Simulation summary

cubic Al$_{12}$Mn (space group #204), substitutional Pb on the Mn site (PbMn), 1/4 substitution by r2SCAN+rVV10 -> density of states within about 0.4 eV of the Fermi energy 0.353 states/eV per atom
monoclinic Cd$_{4}$MgSeTe$_{4}$ (space group #8), substitutional P on the Te site (PTe) (site 3 of 4), 1/12 substitution by DFT-PBEsol -> computed maximum gap around the Fermi energy 0.769 eV, computed energy gap between occupied and unoccupied states 0.000 eV
Ru3CoAl4 (space group P4/mmm) by MS0 -> density of states within about 0.4 eV of the Fermi energy 0.623 states/eV per atom
tetragonal As$_{2}$SiSr (space group #122), (110) face, 7.5 Å thin film by GW (G₀W₀@r2SCAN) -> computed VBM–CBM gap 2.52 eV